With r2SCAN ΔSCF on r2SCAN+rVV10 geometries, we obtain for a surface Zn atom (bonded to 3 O, and to N of the adsorbate; 1.1 Å below the adsorbate-free surface's top heavy atom) beside the adsorbed product of the step O-H* + Hf(NMe2)4 → O-Hf(NMe2)3* + HNMe2 on hydroxylated wurtzite ZnO(0001) surface with 5.6 OH per nm² in bridge sites (adsorption density 0.92 nm⁻²) (remark: its lab check passed, but had no case like this; the slab has an unscreened polarization field; the product may have lower forms) a final-state (screening) part of the Zn 2p3/2 shift (relative to the substrate's own line) of -0.04 eV.